Calculated properties

| compound | space group | method | remark | net moment [μB/atom] |
|---|---|---|---|---|
| NaAg2TaSeS3 | Pmn21 | r2SCAN+rVV10 | - | 0.00 |
| KFePtO$_{4}$ | No. 59 | r2SCAN+U | - | 0.00 |
| Cu2MgPtO4 | P2/m | r2SCAN+U | - | 0.00 |
| Ni$_{2}$Ga$_{3}$Ge | No. 62 | r²SCAN | - | 0.00 |
| Sc$_{3}$SiSe$_{2}$ | No. 71 | r²SCAN | - | 0.00 |
| Cu$_{4}$Mn$_{13}$Al$_{11}$Te$_{32}$ | No. 81 | r2SCAN+rVV10 | the magnetic order is undecided | 0.07 |
| hexagonal ordered Ga0.5Al0.5SiAs | P6_3mc | r2SCAN+rVV10 | - | 0.00 |
| wurtzite GaAs | P63mc | r²SCAN | - | 0.00 |
| SrSn$_{2}$S$_{3}$ | No. 44 | r2SCAN+rVV10 | - | 0.00 |
| Ba$_{2}$PbSc$_{2}$S$_{6}$ | No. 15 | r²SCAN | - | 0.00 |
| ZnGa2SiSb4 | P2221 | HSE06+D3 | - | 0.00 |
| Tl2BaSnTe4 | Ama2 | r2SCAN+rVV10 | - | 0.00 |
| BaAg$_{2}$SiS$_{4}$ | No. 121 | r²SCAN | - | 0.00 |
| CuHf$_{4}$S$_{8}$ | No. 216 | r2SCAN+rVV10 | - | 0.00 |
| BaMgMo3O8 | P63mc | r²SCAN | - | 0.00 |
| NaBi$_{3}$ | No. 123 | r2SCAN+rVV10 | - | 0.00 |
| LiBaTe$_{2}$ | No. 129 | r2SCAN+rVV10 | - | 0.00 |
| Ti$_{2}$Ag$_{5}$B$_{2}$ | No. 164 | r²SCAN | - | 0.00 |
| RbBaBi | No. 189 | r²SCAN | - | 0.00 |
| Be$_{2}$AlF$_{7}$ | No. 149 | r²SCAN | - | 0.00 |
| Y$_{5}$Si$_{3}$B | No. 193 | r²SCAN | - | 0.00 |
| V$_{2}$P$_{2}$O$_{7}$ | No. 15 | r2SCAN+U | - | 0.00 |
| Zr$_{4}$C$_{3}$O | No. 221 | r²SCAN | - | 0.00 |
| Hf$_{2}$CN | No. 194 | r²SCAN | - | 0.00 |
| Ni$_{5}$Ti$_{3}$O$_{12}$ | No. 146 | r2SCAN+U | the magnetic order is undecided | 0.20 |
| Sm$_{7}$Mn$_{9}$O$_{28}$ | No. 6 | r2SCAN+U | 4f moments left out | 0.64 |
| Be$_{2}$Ga$_{2}$O$_{5}$ | No. 46 | PBEsol | - | 0.00 |
| Ag3VSe4 | P-43m | r2SCAN+rVV10 | - | 0.00 |
| Mg$_{2}$Ga$_{4}$Al | No. 139 | r²SCAN | - | 0.00 |
| Al$_{3}$S$_{4}$ | No. 227 | r²SCAN | - | 0.00 |
| K$_{6}$NaMg$_{7}$H$_{8}$F$_{13}$ | No. 8 | r²SCAN | - | 0.00 |
| ScHTe | No. 187 | r²SCAN | - | 0.00 |